{"formula": "triclinic magnesium pyrovanadate", "case": "As on the O site (site 2 of 7), 3.57% As", "xc": "PBEsol+U", "theoretical gap between filled and empty levels [eV]": 0.941}
{"formula": "BaSi2", "sg": "P4332", "case": "Mn substituting for Si, 1 in 16", "xc": "DFT-r2SCAN", "remark": "doubtful: the moment doesn't fit the electron count, so bands are partly filled on this k-mesh", "theoretical gap between filled and empty levels [eV]": 0.000}
{"formula": "GaAl3As2Sb2", "sg": "P3m1", "xc": "DFT-r2SCAN", "theoretical gap between filled and empty levels [eV]": 0.102}
{"formula": "tetragonal SiS2", "sg": "I-42d", "case": "Li substituting for Si, 1 in 8", "xc": "DFT-HSE06", "theoretical gap between filled and empty levels [eV]": 1.727, "net spin moment of the cell [μB]": 1, "largest spin moment on one atom [μB]": 0.266}